W2F5 [Imma] by DFT (PBEsol) (remark: doubtful: it includes the strain energy of another functional's geometry) → formation energy per atom -1.3 eV/atom
Pb4S2SeTe [Pm] by MS2 (remark: doubtful: it includes the strain energy of another functional's geometry) → formation energy per atom -0.4 eV/atom
ordered AlSb0.5As0.5 [R3m] by DFT (PBEsol) → formation energy per atom -0.2 eV/atom
TaW2HfSi4 [Pm] by r2SCAN meta-GGA → formation energy per atom -0.3 eV/atom
ordered Ga0.625In0.375N [P3m1] by DFT (PBE) → formation energy per atom -0.2 eV/atom
Al3BiO6 [Pm] by DFT-LDA (remark: doubtful: it includes the strain energy of another functional's geometry) → formation energy per atom -2.6 eV/atom
Au2In6Sn [P-3m1], P3m1 order with 33% unlike pairs by r2SCAN meta-GGA → formation energy per atom -0.2 eV/atom
ZrNbN2 [P-6m2] by DFT (PBEsol) → formation energy per atom -1.6 eV/atom
ordered Cd0.75Zn0.25S [Cmmm] by PET-MAD-S 1.6 (machine-learned potential) → formation energy per atom -0.7 eV/atom
VTaO5 [I4mm] by DFT (PBE) → formation energy per atom -2.4 eV/atom
WSeTe, sheet by DFT-LDA (remark: doubtful: it includes the strain energy of another functional's geometry) → formation energy per atom -0.2 eV/atom
Cd3SeTe2 [P3m1] by PBEsol+D3 → formation energy per atom -0.3 eV/atom
K3BiCl6 [Fm-3m] by DFT (PBEsol) → formation energy per atom -1.6 eV/atom
VFe2O3F3 [Pmn2_1] by PBE+U → formation energy per atom -2.4 eV/atom
Ru2MoTi [P4/mmm] by AM05 (remark: doubtful: it includes the strain energy of another functional's geometry) → formation energy per atom -0.2 eV/atom
high-temperature cubic SnNi3 by PW91 (remark: doubtful: it includes the strain energy of another functional's geometry) → formation energy per atom -0.1 eV/atom [experiment: SnNi3 (MgCd3 type, P63/mmc): formation enthalpy -24.6 kcal/mol (298 K)]
CuAu-ordered Ga2SbAs [P-4m2] by DFT (PBE) → formation energy per atom -0.2 eV/atom
GeSi3C3Sn [P3m1] by PET-OMat-S (machine-learned potential) → formation energy per atom 0.4 eV/atom
Ti2PbBaO6 [Pmm2] by MACE-MPA-0 (machine-learned potential) → formation energy per atom -2.9 eV/atom
GST [Cm] by r2SCAN meta-GGA → formation energy per atom 0.0 eV/atom [experiment: Ge2Sb2Te5 (layered tetradymite-like, P-3m1): formation enthalpy -96.16 kJ/mol (298 K, silver-saturated, extrapolated from 455-505 K, EMF of galvanic cells)]
SnGeSi6 [R3m] by DFT-LDA → formation energy per atom 0.1 eV/atom
Mo3Ti2NbN6 [P3m1] by r2SCAN meta-GGA → formation energy per atom -0.9 eV/atom
CoAl3 [Imm2] by DFT (PBEsol) → formation energy per atom -0.2 eV/atom [experiment: CoAl3 (phase not stated): formation enthalpy -36.4 kcal/mol (298 K)]
TaAl5 [P6322] by MACE-MPA-0 (machine-learned potential) → formation energy per atom -0.2 eV/atom
Zn5Pt3 [Pmm2] by MACE-MPA-0 (machine-learned potential) → formation energy per atom -0.4 eV/atom
ordered Sc0.25Al0.25Ga0.5N [Pm] by PW91 → formation energy per atom -1.0 eV/atom
WHfN2 [P-6] by DFT (PBE) → formation energy per atom -1.0 eV/atom
SnO [Cmce] by rVV10 → formation energy per atom -1.3 eV/atom [experiment: SnO (romarchite, P4/nmm): formation enthalpy -285.8 kJ/mol]
Cr2Ge2O7 [C2/m] by PBE+U → formation energy per atom -2.1 eV/atom
YPt2AlP [P4/nmm] by DFT (PBEsol) → formation energy per atom -1.0 eV/atom
Co2NiPt [I4/mmm] by DFT (PBE) → formation energy per atom -0.1 eV/atom
NbS2F [Amm2] by r2SCAN meta-GGA (remark: doubtful: it includes the strain energy of another functional's geometry) → formation energy per atom -1.4 eV/atom